Computed values

Crystal & Space group & Functional & Remark & Computed bandgap energy [eV] \\
\hline
TiCr$_3$N$_4$ & No. 221 & WC & not the ground state & 0.00 \\